Q: What does r2SCAN give for the (2 0 1) face of tetragonal Zn3Li4S5 in P-4m2 (remark: may be polar)?
A: The surface energy per unit area is 0.6 J/m2.

Q: What does r2SCAN give for the (3 1 1) face of cubic TaScC in F-43m?
A: The surface energy per unit area is 2.2 J/m2.

Task: estimate the r2SCAN result for the (11-6) surface of TlBa6Lu2Ta3O18 in C2/m.
Answer: surface energy per unit area 1.2 J/m2

Task: estimate the r2SCAN result for the (211) surface of ZnAl2GeAs4 in I-42m.
Answer: surface energy per unit area 0.9 J/m2

Task: estimate the r2SCAN result for the (20-21) face of hexagonal InPdLa in P-62m.
Answer: surface energy per unit area 1.0 J/m2

Task: estimate the r2SCAN result for the (2 1 1) face of tetragonal Mg2PbO4 in P4122 (remark: may be polar).
Answer: surface energy per unit area 1.4 J/m2

Task: estimate the r2SCAN result for the (110) surface of CoGeO4 in Cmmm.
Answer: surface energy per unit area 1.2 J/m2

Q: What does r2SCAN+rVV10 give for the (0 0 1) face of monoclinic PtTe4 in C2/m?
A: The surface energy per unit area is 0.3 J/m2.